rev-vdW-DF2 run on In9Al2GaSe12 (P31m) finished: hole effective mass mh* harmonically averaged over directions = 0.157 m_e
r2SCAN run on Sc₂AlInSi₄O₁₄ (C2) finished: hole effective mass mh* harmonically averaged over directions = 2.692 m_e, mixing enthalpy with respect to C2 ScInSi₂O₇ and C2 ScAlSi₂O₇ = 14.89 meV atom⁻¹
PBE run on mercury gallium selenide (C2) finished: hole effective mass mh* harmonically averaged over directions = 0.273 m_e
PBEsol run on normal spinel magnesium indium oxide finished: hole effective mass mh* harmonically averaged over directions = 1.367 m_e, polycrystalline shear modulus in the Voigt-Reuss-Hill approximation = 59.35 GPa, E_VRH = 156.2 GPa, elastic constant C11 = 201.2 GPa, elastic constant C12 = 112.2 GPa, elastic constant C44 = 71.94 GPa